formula & space group & system & functional & remark & result \\
\hline
ordered In$_{0.25}$Al$_{0.75}$Sb & P$\bar{4}$3m & Ce$_{In}$, under the most favorable growth conditions for the defect & r2SCAN+rVV10 with HSE06 band edges & - & formation energy with Fermi level at valence band top (charge -1) 3.87 eV \\
zircon (ZrSiO$_{4}$) & - & F$_{O}$-F$_{O}$ associate & hybrid DFT (HSE06) & F_O–F_O(0) is lower with its parts further apart; the host may rearrange around F_O–F_O(0) & metastable transition level above valence band (+1/0) 4.59 eV; metastable transition level below conduction band (+1/0) 1.88 eV \\
M-GdNbO$_{4}$ & - & Gd 3d5/2 core level & hybrid DFT (HSE06) & - & binding energy from the valence band top 1179.51 eV \\
ordered Cs$_{1.5}$Na$_{0.5}$AuAs & Pm & - & r2SCAN+rVV10 & - & quadrupole coupling size (Au) 688 MHz; highest NQR line (Au) 345 MHz \\